rev-vdW-DF2//r²SCAN+rVV10 gives a rearranged form of bare β-Si3N4(0001), after replacing 2 N by 3 O at 1.3 places per nm² (1.50 nm² cell) (remark: a rebuilt layer, which a real surface needn't reach) an E_vac(modified) − E_vac(unmodified), each relative to the potential deep in the slab of 0.25 eV.
r²SCAN on r²SCAN+rVV10 geometries gives a C atom (in C6H18N3Ti; bonded to 3 H and N; one of 6 alike) of the adsorbed product of the step Ti(NMe2)4 → Ti(NMe2)3* + NMe2* on bare Cu(100) (coverage 0.99 per nm²) (remark: the product may have lower forms; the hole is probably overscreened in this small cell; a charge-transfer final state, so the main line may lie higher) a q_Bader(C) with the core hole (hole charge included) of -0.75 e and a screening electrons gained by the adsorbate with the core hole (Bader count, which overstates charge transfer) of 0.69.
r²SCAN on HSE06 geometries predicts that the complex formed by Ti replacing Hf and Lu replacing Hf in baddeleyite-type HfO2 (charge 0, spin 1/2, about C1 symmetry, nucleus: O with 3 Hf at 2.04 to 2.18 Å, 2.74 Å from the atom with the most spin) has a CQ(¹⁷O) of -1.49 MHz and a local spin population from Voronoi analysis of 0.057 electrons.
PBEsol predicts that calcium-doped wurtzite ZnO (25% of cation sites) (Zn36Ca12O48 SQS (one configuration), (0001) film strained biaxially by 0%, homogeneous +P to -P or reverse switching through the layered hexagonal structure) (remark: not checked against measurements) has an energy barrier for polarization reversal of 165.7 meV per formula unit, a ΔE(reversed − initial), same dopant site occupancy of 5.0 meV per formula unit and a half of the polarisation reversal 2P_s along the c-axis of 72.2 μC/cm2.
HSE06 ΔSCF gives a C atom (bonded to 4 Si at 1.88 to 1.92 Å; 4.8 Å from the defect's centre; 1.0 Å into the 4H-SiC from the interface) at interstitial H (charge +1; 1.3 Å into the amorphous SiO2 from the interface) in a stack of SiO2 layer on the 4H-SiC(1-100) surface (remark: atoms' shifts narrowly missed their lab check; one small model of the interface) a C 1s CLS vs. the mean BE inside defect-free 4H-SiC of 0.62 eV.
r2SCAN gives Zr diffusion via vacancies in V2AlC (P63/mmc, #194) (substitutional on the Al site, paired with V_Al) (remark: this method missed its lab check; an upper bound; diffusion in real samples may be far faster) an activation energy of diffusion with equilibrium vacancies, referenced to bulk Al of 3.87 eV.
r²SCAN+rVV10 predicts that non-polar orthorhombic (Pbcn) Hf0.5Zr0.5O2 with C on 3.12% of the anion sites and compensating vacancies on 3.12% of the O sites (stress-free, one quasi-random Hf16Zr16C2O60 cell) (remark: not checked against measurements) has a calculated VBM–CBM gap (counting any defect levels) of 2.30 eV.
r²SCAN molecular dynamics predicts that one impact of a neutral 25 eV Kr atom on adsorbate-free W(110) (incidence: normal, impact parameters: 0.87 Å (first-layer W) and 0.84 Å (W, 2.1 Å deep), slab temperature: 0 K, depth origin: topmost host atom, positive downward) (remark: one trajectory, not a mean) has an E_kin of the slab at 1.3 fs of 0.00 eV, an E_kin of the slab at 9.8 fs of 0.00 eV, an E_kin of the slab at 18.4 fs of 0.00 eV, an E_kin of the slab at 27 fs of 0.00 eV, an E_kin of the slab at 36.2 fs of 0.20 eV and an E_kin of the slab at 42.9 fs of 2.82 eV.
r²SCAN ΔSCF predicts that the complex formed by Zn replacing Al and Hf replacing Al in α-Al2O3 (R-3c, #167) (charge 0, atom: Hf with 6 O at 2.02 to 2.05 Å, part of the defect) (remark: such values missed their lab check, which had only other elements; the frozen core may make Hf's shifts 10 to 20% too large) has a Hf 4f core-level binding energy shift relative to substitutional Hf on the Al site in charge state +1 of -0.74 eV, a Hf 4f initial-state CLS vs. Hf_Al (q = +1) of -0.75 eV and a final-state contribution to the Hf 4f core-level shift relative to Hf on the Al site in charge state +1 of 0.01 eV.
rev-vdW-DF2//r²SCAN+rVV10 predicts that the reaction I(g) → I(surface) on Ir(100) slab, initially bare, with I surface coverage of 0.9 atoms per square nanometre (lateral cell area of 1.18 nm²) (remark: r2SCAN+rVV10 missed its lab check) has a cumulative average reaction energy up to this coverage, starting from zero of -3.55 eV.
r²SCAN+rVV10 predicts that a single Ag adatom on 3% biaxially tensile-strained Mo(110) (remark: this method missed its lab check on metal adatoms) has an energy of adsorption from the free atom (negative for stable adsorption) of -3.066 eV.
HSE06 on r²SCAN+rVV10 geometries gives AbbA/CaaC/AccA/CbbC-stacked 4-layer GaS (stacking listed bottom to top, anions in uppercase) (remark: not checked against measurements) a ⟨φ⟩_2 − ⟨φ⟩_1 (layer averages of the electrostatic potential at the atoms, numbered from the lowest layer) of 14.1 mV, a ⟨φ⟩_3 − ⟨φ⟩_2 (layer averages of the electrostatic potential at the atoms, numbered from the lowest layer) of 0.0 mV and a ⟨φ⟩_4 − ⟨φ⟩_3 (layer averages of the electrostatic potential at the atoms, numbered from the lowest layer) of -14.0 mV.
optB88-vdW//rev-vdW-DF2 predicts that the reaction NiCl2* → NiCl* + Cl* on Al/Ni-terminated NiAl(110) precovered with 7.5 Cl per nm² (0.94 nm² cell) (remark: this method puts whole depositions too far uphill; an adsorbed state may be short-lived) has a reaction energy with each species adsorbed separately of -0.69 eV.
r2SCAN predicts that the Si DB (back-bond neighbors: 1 Ge, 1 O, 1 Si) near the SiO2/strained Si0.5Ge0.5(001) interface (in-plane lattice constant of Si) (0.7 Å into the Si0.5Ge0.5 from interface 2, total charge 0, reaction: Si• + H2O → Si-OH + H) (remark: one path at one site in one model; the released atom ends up bonded, not free; the bonds that change differ from those named; only one step of a longer route, starting from an intermediate; only H's modes are counted; not checked against measurements) has a ZPE correction to the forward barrier (H) of -0.167 eV, a ZPE(TS) − ZPE(initial state), D isotope of -0.118 eV, a zero-point correction to the reverse barrier with hydrogen of -0.082 eV, a zero-point energy correction to the reverse barrier for deuterium of -0.058 eV, a reaction-energy shift from zero-point motion for ¹H of -0.085 eV and a zero-point energy correction to the reaction energy, with deuterium of -0.060 eV.
HSE06 predicts that the complex formed by Zn replacing Sn and Nb replacing Sn in rutile SnO2 (P42/mnm, #136) (charge 0, spin 1/2, about Cs symmetry, nucleus: Sn with 6 O at 2.01 to 2.14 Å, 2.14 Å from the atom with the most spin) has a local spin population from Voronoi analysis of -0.006 electrons, a s-projected spin magnetization within the atom's PAW sphere of -0.004 electrons, a p contribution to the site's PAW-sphere spin magnetisation of -0.007 electrons, a d contribution to the site's PAW-sphere spin magnetisation of -0.002 electrons and a f-orbital spin population in the atom's PAW sphere of 0.001 electrons.
r²SCAN+rVV10 predicts that N replacing Te in Bi3SbTe6 (R-3m, #166) (ordered alloy, Wyckoff 6c, site NN: 3 Bi, d_avg = 3.07 Å) has a Bader charge of the N atom in charge state -1 of -1.32 e.
LDA + Kubo-Greenwood on PBEsol geometries gives randomly located carbon interstitial defects (C_i) in CoSi (P213, #198) (c = 12.0/100 per lattice site, FM starting guess, static ions, averaged over current directions) (remark: not checked against measurements; unreliable and perhaps mostly an artifact, as the method gives even the perfect crystal a sizable resistivity; the host has few or slow carriers, so it may be off severalfold; the interstitials may not be on their most stable site; another site could change it twofold or more; the lattice partly rebuilt itself on relaxing; a cell changed shape, which a film might not allow; not fully relaxed) a spin-resolved residual resistivity for spin aligned with the starting magnetization of 620 μΩ-cm and a spin-down residual resistivity (spin antiparallel to the initial moments) of 620 μΩ-cm.
transition-state theory on PBEsol with r²SCAN+rVV10's prefactor gives a single In adatom at a type-A step edge (square microfacet) of Ag(111) (remark: the same calculation in r2SCAN+rVV10 missed its lab check on barriers) an interlayer mass-transport rate per path, hopping mechanism, downward, at 25 °C of 1.1e+07 s⁻¹, an interlayer mass-transport rate per path, hopping mechanism, downward, at 100 °C of 1.1e+08 s⁻¹, an interlayer mass-transport rate per path, hopping mechanism, downward, at 250 °C of 1.4e+09 s⁻¹ and an interlayer mass-transport rate per path, hopping mechanism, downward, at 400 °C of 6.1e+09 s⁻¹.
r²SCAN+rVV10 gives the reaction O-Fe(iPr-amd)* + H2O → O-Fe(OH)* + HiPr-amd (co-reactant's ligand exchange; following O-H* + Fe(iPr-amd)2 → O-Fe(iPr-amd)* + HiPr-amd; the grafted Fe is bonded to one O and one OH of the surface; iPr-amd = N,N'-diisopropylacetamidinato) on α-cristobalite SiO2(101) with 4.9 single silanols per nm² (1.63 nm² cell) a TS distance between the H and N atoms that become bonded of 1.50 angstrom, a TS distance between the Fe and O atoms that become bonded of 2.17 angstrom, a TS bond length of the O–H bond that is cleaved of 1.07 angstrom, a R(Fe-N) in the transition-state geometry, shorter of the two bonds broken of 2.00 angstrom, a TS bond length of the longer of the two Fe–N bonds that are cleaved of 2.51 angstrom and a lower bound on the imaginary vibrational wavenumber of the transition state of 46 1/cm.
r2SCAN gives the complex formed by C replacing N and C replacing N in c-BN (charge 0, atom: B with 2 N at 1.51 Å and 2 C at 1.63 Å, 1.6 Å from the defect) a QTAIM atomic charge of B in the ground state of 1.98 e and a change in B Bader charge relative to the perfect crystal of -0.21 e.
rev-vdW-DF2 predicts that Ru(acac)2(CO)2 adsorbed on Ru(10-15) precovered with 5.9 O per nm² (1.69 nm² cell, acac: acetylacetonate) (remark: the layer rearranges into a higher form than its reference, and a lower one may exist; the search may have missed a lower arrangement of the layer) has a longest Ru–C bond in the adsorbed species of 1.99 angstrom.
r²SCAN-D4/SMD//B3LYP-D4 predicts that the aqueous cleavage of the Si-N bond of Si(OH)F2-NHSiH3 (a cluster model of silicon nitride) by H3PO4 with H3O⁺ (3 further explicit waters, etchant at 1 mol/L, its parts already together, associative path) (remark: this method missed its lab check; the change with temperature is unreliable; ωB97M-V's Si-N barriers are far below those from measured etch rates) has a log10 of the Eyring rate constant per bond (s⁻¹) at 80 °C and 1 M preassociated etchant of 3.6 and a log10 of the Eyring rate constant per bond (s⁻¹) at 160 °C and 1 M preassociated etchant of 3.3.
rev-vdW-DF2 predicts that the reaction Al(iPr-amd)(CH3)* → Al(iPr-amd)* + CH3* on Al/Cu-terminated η2-CuAl(001) (axes b < c < a) (iPr-amd: N,N'-diisopropylacetamidinate) (remark: the barrier may be far too high, as the path may not begin at the reactant's lowest pose) has an Al–C distance in the transition state, breaking bond of 2.93 angstrom, an imaginary frequency of the transition state (magnitude, rigid slab) of 46 1/cm, a transition-state net Bader charge of the adsorbate of 0.19 e and a ΔE_ZPE‡ for the forward reaction of -0.01 eV.
binary-encounter-Bethe (BEB) theory on G0W0 levels//ωB97X-D3(BJ) gives gaseous Mn(EtCp) (name: (ethylcyclopentadienyl)manganese) (remark: not checked against measurements) a total electron-impact ionization cross section at 50 eV of 20.7 Å², a total electron-impact ionization cross section at 70 eV of 21.7 Å², a total electron-impact ionization cross section at 100 eV of 21.1 Å², a total electron-impact ionization cross section at 200 eV of 16.9 Å², a total electron-impact ionization cross section at 500 eV of 10.0 Å² and a total electron-impact ionization cross section at 1000 eV of 6.14 Å².
HSE06 predicts that the complex formed by Te at a substitutional site and S at a substitutional site in diamond cubic Si (global-minimum configuration found for each charge state) has a lowest principal elastic dipole moment at charge 0 (positive sign: defect expands the lattice) of 4.7 eV, a median of the three elastic dipole tensor eigenvalues for the defect with charge 0 (positive when the crystal tends to expand) of 4.7 eV and a largest principal value of the elastic dipole tensor in charge state 0 (positive for lattice expansion) of 8.6 eV.
PBEsol (partly with r²SCAN force constants) + T-matrix and Boltzmann transport gives Cl replacing Sb in zinc-blende AlSb (zero net charge, vacancy-interstitial-type complex with chlorine off-center, concentration 1x10^20 cm^-3) (remark: the same calculation in r2SCAN missed its lab check; rough, as a distortion around the defect is nearly unstable) an average rate of phonon scattering by defects at 0.5 THz from bond-stiffness changes alone of 0.54 ns⁻¹, an average rate of phonon scattering by defects at 1 THz from bond-stiffness changes alone of 100 ns⁻¹, an average rate of phonon scattering by defects at 1.5 THz from bond-stiffness changes alone of 74 ns⁻¹, an average rate of phonon scattering by defects at 2 THz from bond-stiffness changes alone of 90 ns⁻¹ and an average rate of phonon scattering by defects at 3 THz from bond-stiffness changes alone of 110 ns⁻¹.
harmonic transition-state theory on RPBE//rev-vdW-DF2 predicts that the reaction Hf(N(CH3)2)3(Cp)* → Hf(N(CH3)2)3* + (Cp)* on Si-terminated HfSi(210) (axes b < c < a) (remark: DFT didn't follow the whole path; the reactant is unbound in this method, so this means little) has a log10 of the rate constant of the forward reaction in s⁻¹ at 200 °C of 6.4, a log10 of the rate constant of the forward reaction in s⁻¹ at 300 °C of 7.5 and a log10 of the rate constant of the forward reaction in s⁻¹ at 400 °C of 8.3.
r²SCAN molecular dynamics predicts that one impact of a neutral 35 eV Ar atom on clean amorphous InGaZnO4 surface (perpendicular impact, aimed 0.86 Å laterally from an O atom lying 2.0 Å beneath the top and 1.02 Å from a Zn atom 2.0 Å beneath the top, 0 K slab) (remark: one trajectory, not a mean; a learned potential made the glass) has a final kinetic energy Ek of the atoms left behind after a 296 fs simulation of 11.52 eV, an end-of-run PE gain (after 296 fs) of 15.51 eV and a total energy absorbed by the damping that represents the bulk at the final time of 296 fs of 6.88 eV.
rev-vdW-DF2 predicts that an ordered monolayer of the phosphonic acid C18H39O3P (R-PO(OH)2 → RPO3H* + ½ H2, R = octadecyl) on adsorbate-free Co(0001) surface (4.76 molecules/nm², 1 per cell) (remark: this kind of calculation missed its lab check) has a SAM thickness (uncoated surface's top atom to molecules' top atom, H atoms excluded) of 22.8 angstrom.
binary-encounter-Bethe (BEB) theory on G0W0 levels//ωB97X-D3(BJ) gives gaseous WCl2Br3 (name: tribromodichlorotungsten) (remark: not checked against measurements) a total electron-impact ionization cross section at 10 eV of 0.123 Å², a total electron-impact ionization cross section at 12 eV of 1.26 Å², a total electron-impact ionization cross section at 15 eV of 4.97 Å², a total electron-impact ionization cross section at 20 eV of 11.4 Å², a total electron-impact ionization cross section at 30 eV of 19.0 Å² and a total electron-impact ionization cross section at 50 eV of 24.3 Å².
r2SCAN predicts that an O atom (bonded to 3 In and 1 Zn; 2.49 Å from the defect) at interstitial H (charge -1; as a hydroxyl; nearest metals In at 2.5 Å, In at 2.7 Å, In at 2.8 Å, In at 2.8 Å and In at 3.1 Å) in indium zinc oxide (amorphous, 1 In per 1 Zn) (remark: not checked against measurements; a learned potential made the glass; it may ionize in a larger cell; metals trap two of the electrons, and in HSE06 such forms are almost never as stable as charge +1; without the cell's charged background, about 0.2 eV higher per unit of positive charge; with the core hole its sign may differ) has an initial-state chemical shift of the O 1s binding energy from its mean in the defect-free film of -0.35 eV and an initial-state ΔBE(O 1s) vs. the same atom without the defect of -0.11 eV.
HSE06 on r²SCAN geometries gives an O atom (bonded to 3 In and 1 Zn; 2.74 Å from the defect) at interstitial H (charge -1; as a hydroxyl; nearest metals Zn at 2.2 Å, Zn at 2.4 Å, Zn at 2.5 Å, In at 2.7 Å and In at 2.7 Å) in indium zinc oxide (amorphous, 1 In per 2 Zn) (remark: such values missed their lab check; a learned potential made the glass; metals trap two of the electrons, and in HSE06 such forms are almost never as stable as charge +1; includes a lasting rearrangement of the glass) a ¹⁷O quadrupolar coupling constant C_Q of 2.73 MHz.